- barium lutetium oxide (Ba3Lu2O6) (space group I4/mmm): an optimally tuned hybrid (PBE-based, with a spin-orbit correction) calculated difference between the minimum direct gap and the fundamental gap with the optimally tuned hybrid functional 0.00 eV
- copper indium selenide (CuIn2Se4) (space group Fd-3m), (310) face: r2SCAN+rVV10 surface formation energy 0.43 J/m2
- bismuth zirconium oxide (BiZrO4) (space group P-1): r²SCAN formation enthalpy -2.38 eV/atom
- platinum thorium telluride (PtTh3Te2) (space group C2/m), (131) face: r2SCAN+rVV10 surface formation energy 0.99 J/m2
- LaY5Cu4 (space group P4/mmm): r²SCAN formation enthalpy -0.16 eV/atom
- Co5Ni3 intermetallic (space group Cmmm): r²SCAN magnetic moment 1.42 μB/atom
- Nb2VC2 (space group C2/m): phonons alone in r2SCAN, at 300 K r2SCAN electron mean free path at room temperature, including any spin-orbit correction 6.0 nm, phonon contribution to the electrical resistivity at room temperature 26.31 μΩ-cm
- Tl2Te3O7 (space group P-1), (01-2) face: r²SCAN ionization energy 6.19 eV
- KTbPdO3 (space group C2/m): HSE density ρ 6.53 g/cc, decomposition energy (negative if stable) -9 meV/atom
- copper indium telluride (CuIn5Te8) (space group P-42m): r2SCAN+rVV10 κ_ph,a (300 K, r2SCAN BTE) 2.46 W/(m·K), phonon thermal conductivity along b at room temperature from r²SCAN Boltzmann transport calculations 2.46 W/(m·K), lattice contribution to the c-axis thermal conductivity at room temperature from Boltzmann transport theory at the r2SCAN level 2.07 W/(m·K), Λ_50 at room temperature (phonon BTE, r2SCAN) 47.3 nm, direction-averaged phonon thermal conductivity of the isotopically pure crystal at room temperature from the Boltzmann transport equation with r2SCAN 2.35 W/(m·K), four-phonon contribution to the total scattering rate of heat-carrying phonons at room temperature (BTE, r2SCAN) 13.1 %
- strontium palladium oxide (Sr2PdO3) (space group Immm): r²SCAN calculated bandgap energy 0.58 eV
- ZrSbO4 (space group P-1): HSE calculated bandgap energy 3.65 eV